Simulation summary

Compound; Case; Method; Remark; Energy change per molecule on reaction of the gas with the uncoated surface (negative if energy is released) [eV]; Work function Φ of the uncoated substrate [eV]
bare Cu(100) substrate; ordered monolayer of the phosphonic acid C18H39O3P (R-PO(OH)2 → RPO3* + H2, R = octadecyl), 3.94 molecules per nm², 1 per cell; BEEF-vdW on rev-vdW-DF2 geometries; not checked against measurements; -2.08; 4.73